## clean Ge(100)-p(2×2) surface with asymmetric dimers, Zn atom (in C2H5Zn; bonded to C, and to Ge of the surface) of reacted ZnEt2 (split into C2H5Zn (on Ge) and C2H5 (on Ge)), θ = 0.78 nm⁻²
r2SCAN+rVV10 results
remark: other products may be lower
length of the Zn–C bond: 1.94 Å
Zn–Ge(surf) bond length: 2.36 Å
height above the topmost non-hydrogen atom of the adsorbate-free surface: 1.5 Å

## β-Si₃N₄(0001) termination carrying 6.0 NH₂ + 6.0 NH per nm², Zn atom (in C2H5Zn; bonded to C, and to 2 N of the surface) of the adsorbed product of the step N-H* + ZnEt2 → N-ZnEt* + C2H6, θ = 0.67 nm⁻²
r2SCAN+rVV10 results
remark: the product may have lower forms
length of the Zn–C bond: 1.96 Å
shortest Zn–N_surf bond distance: 1.93 Å
longest Zn–N bond length to the surface: 2.20 Å
height above the topmost non-hydrogen atom of the adsorbate-free surface: 0.1 Å